DFT results

* pyrite-type CdS2 (space group Pa-3): DFT-PBEsol (remark: without LO-TO splitting) highest optical phonon frequency at Γ 488 1/cm
* hcp La, biaxially strained by +1.6% in the (0001) plane, cell otherwise fixed: DFT-PBEsol mean nearest-neighbour distance 3.664 Å, minimum first-shell distance around La 3.664 Å, distance from La to its farthest first-shell neighbor 3.725 Å
* SbVC2 (space group P63mc, #186): hybrid DFT (HSE06) theoretical min. direct gap 1.206 eV
* paraelectric CsH2PO4, +1.12% [001]/[010] shear strain: DFT-PBEsol mean nearest-neighbour distance 1.470 Å, minimum first-shell distance around P 1.517 Å, distance from P to its farthest first-shell neighbor 1.575 Å